Simulation summary

Task: estimate the r2SCAN+rVV10 with HSE06 band edges result for N on S's site in HgCd2SeS2 [Cmc21].
Answer: transition level above valence band (+3/+2) 0.04 eV and transition level below conduction band (+3/+2) 1.35 eV

Task: estimate the r2SCAN+rVV10 result for AuInSe₂ [P-42₁m, no. 113].
Answer: layer electron affinity 3.82 eV, layer thickness between outermost nuclei 3.65 Å, layer strain when freed -0.2 %, layer spacing in the crystal 6.34 Å and shortest contact between layers 3.26 Å

Task: estimate the HSE06 result for the Se vacancy in ordered MoSe₁.₅S₀.₅ [P3m1, no. 156] (site 1a at 0 0 0.62) (remark: further charges may be stable).
Answer: transition level above valence band (0/-1) 1.06 eV and transition level below conduction band (0/-1) 0.15 eV

Q: What does r2SCAN give for the NbRh₂(001) surface [Cmmm, no. 65] (terminated by half a layer of Nb₂Rh over 3 Rh)?
A: The outer atoms move out from slab middle (Nb) is -0.31 Å and the outer atoms move out from slab middle (Rh) is -0.10 Å.

Task: estimate the r2SCAN result for the Mn₅Co₆Ga(100) surface [Cmmm, no. 65] (terminated by Mn₅Co₆Ga over Mn₅Co₆Ga).
Answer: outer atoms move out from slab middle (Mn) -0.04 Å, outer atoms move out from slab middle (Co) 0.07 Å and outer atoms move out from slab middle (Ga) -0.03 Å

Experimentally, Cu2O (Pn-3m) has an ionisation energy of 5.15 eV (photoemission threshold).
Q: What does r2SCAN give for the (001) surface of dicopper oxide (Cu₂O) [I4₁/amd, no. 141] (terminated by Cu over O, from the bulk band edges)?
A: The ionization energy is 4.94 eV.

Q: What does r2SCAN give for the neutral Cl vacancy in potassium chloride (KCl) (rock-salt, q=0, unpaired electrons: 1) (remark: this method missed its lab check)?
A: The formation energy (against half a free Cl2 molecule) is 4.89 eV.

Task: estimate the HSE06 result for a random alloy of MgTa0.214Bi1.786O6 [P42/mnm].
Answer: theoretical gap bowing 0.96 eV

Task: estimate the r2SCAN with HSE06 band edges result for a N dopant on an As site in Ti₂RhIrAs₂ [Pm, no. 6] (site 1b at 0.12 0.5 0.88).
Answer: transition level above valence band (0/-1) 0.93 eV, transition level below conduction band (0/-1) 0.79 eV, transition level above valence band (-1/-2) 1.02 eV, transition level below conduction band (-1/-2) 0.71 eV, transition level above valence band (-2/-3) 1.13 eV and transition level below conduction band (-2/-3) 0.60 eV

Q: What does HSE06 give for the AgAlSeS(11-1) surface [Cc, no. 9] (terminated by Se over Al, from the bulk band edges)?
A: The ionization energy is 6.65 eV.

Task: estimate the r2SCAN with HSE06 band edges result for the O vacancy in β-magnesium diphosphate [C2/m, no. 12] (site 2c at 0 0 0.5) (remark: further charges may be stable).
Answer: transition level above valence band (+2/0) 2.75 eV and transition level below conduction band (+2/0) 4.74 eV

Q: What does r2SCAN+rVV10 with HSE06 band edges give for a Cl dopant on an O site in C₁₆H₁₂N₂O₈ [P-1, no. 2] (site 2i at 0.31 0.17 0.72, in equilibrium with the phases into which the crystal would decompose)?
A: The formation energy with Fermi level in mid gap is 0.88 eV.